Calculated properties

[ωB97X-D3(BJ)] gaseous MnEt(CO)5, name: pentacarbonyl(ethyl)manganese: zero-point energy E_ZP = 2.986 eV
[ωB97X-D3(BJ)] gaseous Cu(nacnac)(SMe2), name: (dimethyl sulfide)(N,N'-dimethyl-2,4-pentanediiminato)copper: zero-point energy E_ZP = 7.423 eV
[ωB97X-D3(BJ)] gaseous La(NMe2)2(OH), name: bis(dimethylamido)(hydroxo)lanthanum: zero-point energy E_ZP = 4.732 eV
[ωB97X-D3(BJ)] gaseous Nb(SiMe3)F4, name: tetrafluoro(trimethylsilyl)niobium: zero-point energy E_ZP = 3.303 eV
[ωB97X-D3(BJ)] gaseous Hf(allyl)(NMe2)3, name: (allyl)tris(dimethylamido)hafnium: zero-point energy E_ZP = 8.573 eV
[ωB97X-D3(BJ)] gaseous CoCp(CO)(NCMe)⁻, doublet, in loosely held pieces, anion of: (acetonitrile)(carbonyl)(cyclopentadienyl)cobalt: zero-point energy E_ZP = 3.714 eV